According to r2SCAN+rVV10, Br6 Cu1 Rh1 Tl2 (I4/m, No. 87) (spin polarization neglected) has a volume per atom of 26 Å³ per atom. At the GGA-PBE level, Rb2Li3InTe4 (C222) shows a volume per atom of 33 Å³ per atom.